Simulation summary

Formula; Space group; System; Method; Distance from the Bi atom to its nearest neighbour, F (charge +2) [Å]; Displacement of the Bi atom from the lattice site (charge +2) [Å]; Distance from the Bi atom to its nearest neighbour, F (charge +1) [Å]; Displacement of the Bi atom from the lattice site (charge +1) [Å]; Distance from the Bi atom to its nearest neighbour, F (charge 0) [Å]; Displacement of the Bi atom from the lattice site (charge 0) [Å]
alpha-AlF3; R-3c, #167; Bi substituting for Al; DD-RSH-CAM; 1.92; 0.00; 2.03; 0.00; 2.15; 0.02